Calculated properties

| Crystal | System | Functional | Remark | Thermodynamic energy threshold E_thr at 0 K [eV] |
|---|---|---|---|---|
| reaction CuCl2(g) + e⁻ → CuCl⁺(g) + Cl⁻(g) + e⁻ | - | PBE0-D3(BJ)//ωB97X-D3(BJ) | not checked against measurements | 9.18 |
| the gas-phase dissociative ionization e⁻ + CoCp(CNMe) → CoCp⁺ + CNMe + 2 e⁻ | CNMe: methyl isocyanide | B2GP-PLYP-D3(BJ)//ωB97X-D3(BJ) | not checked against measurements | 9.28 |
| gas-phase dissociative ionization e⁻ + Hguan → (CH3)2CHNHC(N(CH3)2)NC(CH3)2⁺ + H + 2 e⁻ | parent molecule: N,N'-diisopropyl-N'',N''-dimethylguanidine | ωB97M-V//ωB97X-D3(BJ) | - | 7.94 |
| gas-phase ion-pair formation e⁻ + SiMeI2 → SiI2⁻ + CH3⁺ + e⁻ | - | CCSD(T)//ωB97X-D3(BJ) | not checked against measurements | 10.11 |
| gas-phase ion-pair formation e⁻ + SiF2(SMe) → SiF(SMe)⁺ + F⁻ + e⁻ | - | B2GP-PLYP-D3(BJ)//ωB97X-D3(BJ) | not checked against measurements | 10.19 |
| the gas-phase dissociative ionization e⁻ + Ti(OMe)3(SMe) → Ti(OMe)3⁺ + SMe + 2 e⁻ | - | r2SCAN-D4//ωB97X-D3(BJ) | not checked against measurements | 9.46 |
| reaction AsH2(OH)(g) + e⁻ → AsH(OH)⁺(g) + H⁻(g) + e⁻ | - | B2GP-PLYP-D3(BJ)//ωB97X-D3(BJ) | not checked against measurements | 10.60 |
| gas-phase dissociative ionization e⁻ + ZnHMe → ZnMe + H⁺ + 2 e⁻ | - | PBE0-D3(BJ)//ωB97X-D3(BJ) | not checked against measurements | 16.86 |
| gas-phase dissociative electron attachment e⁻ + Mo(acac)2 → Mo(acac)⁻ + acac | acac: acetylacetonato | B2GP-PLYP-D3(BJ)//ωB97X-D3(BJ) | not checked against measurements; a ground state's spin is unsure | 5.03 |
| the gas-phase ion-pair formation e⁻ + SnH2Cl → SnH2⁺ (as loosely held pieces) + Cl⁻ + e⁻ | - | B2GP-PLYP-D3(BJ)//ωB97X-D3(BJ) | not checked against measurements | 6.91 |
| reaction AsH2Cl(g) + e⁻ → AsH2⁺(g) + Cl⁻(g) + e⁻ | - | ωB97M-V//ωB97X-D3(BJ) | not checked against measurements | 8.85 |
| the gas-phase dissociative ionization e⁻ + MoCl3 → MoCl2⁺ + Cl + 2 e⁻ | - | r2SCAN-D4//ωB97X-D3(BJ) | not checked against measurements | 12.57 |
| the gas-phase ion-pair formation e⁻ + Zr(NHMe)4 → Zr(NHMe)3⁺ + NHMe⁻ + e⁻ | - | PBE0-D3(BJ)//ωB97X-D3(BJ) | not checked against measurements | 8.84 |
| dissociative electron attachment to gas-phase GeF2Cl yielding GeFCl⁻ + F | - | B2GP-PLYP-D3(BJ)//ωB97X-D3(BJ) | not checked against measurements | 1.94 |
| gas-phase dissociative electron attachment e⁻ + PH2(NHMe) → PH2⁻ + NHMe | - | B2GP-PLYP-D3(BJ)//ωB97X-D3(BJ) | not checked against measurements | 1.89 |
| gas-phase dissociative electron attachment e⁻ + Ti(OtBu)2 → Ti(OtBu)⁻ + OtBu | - | B2GP-PLYP-D3(BJ)//ωB97X-D3(BJ) | not checked against measurements | 4.55 |
| gas-phase ion-pair formation e⁻ + n-C3F7I → CF3CFCF2I⁺ (rearranged) + F⁻ + e⁻ | parent molecule: heptafluoro-1-iodopropane | PBE0-D3(BJ)//ωB97X-D3(BJ) | not checked against measurements | 9.82 |
| gas-phase ion-pair process e⁻ + Si(CF3)Cl2 → SiCl2⁺ + CF3⁻ + e⁻ | - | PBE0-D3(BJ)//ωB97X-D3(BJ) | not checked against measurements | 9.70 |
| dissociative ionization channel e⁻ + SF5Br → SF4Br⁺ + F + 2e⁻ (gas phase, cation as an ion–neutral complex) | - | ωB97M-V//ωB97X-D3(BJ) | not checked against measurements | 12.71 |
| gas-phase dissociative electron attachment e⁻ + Ru(PhEt)(chd) → Ru(PhEt)⁻ + chd | PhEt: ethylbenzene, chd: 1,3-cyclohexadiene | PBE0-D3(BJ)//ωB97X-D3(BJ) | not checked against measurements | 3.14 |
| BF3⁻ + NH3 channel of dissociative attachment to BF3(NH3) in the gas phase | - | CCSD(T)//ωB97X-D3(BJ) | not checked against measurements | 1.46 |
| reaction RuCl2Br(g) + e⁻ → RuClBr⁺(g) + Cl⁻(g) + e⁻ | - | ωB97M-V//ωB97X-D3(BJ) | not checked against measurements | 8.38 |
| gas-phase dissociative electron attachment e⁻ + TaCl4(NEt2) → TaCl3(NEt2) + Cl⁻ | - | r2SCAN-D4//ωB97X-D3(BJ) | not checked against measurements | 0.31 |
| the gas-phase ion-pair formation e⁻ + SiPh → Si⁺ + Ph⁻ + e⁻ | - | CCSD(T)//ωB97X-D3(BJ) | not checked against measurements | 10.53 |